Calculated properties

| Crystal | Space group | Functional | Volumetric mass density [g/cm3] | ΔE vs. competing phases [meV/atom] | Cohesive energy per atom [eV atom⁻¹] | experimental value |
|---|---|---|---|---|---|---|
| CaCO3 | P-1 | r2SCAN | 2.77 | 7 | 6.07 | CaCO3 (R-3c): cohesive energy = 5.916 eV per atom; CaCO3 (hexagonal): density = 2.71 g/cm³ (single crystal) |